Simulation summary

optPBE-vdW gives tetragonal ZnAgIn₂Ba in I4mm a DOS near E_F (about ±0.2 eV) of 0.566 states/eV per atom.
LDA+SOC predicts that orthorhombic HfSc₂Te₄ in Cmmm has a DOS near E_F (about ±0.2 eV) of 0.631 states/eV per atom.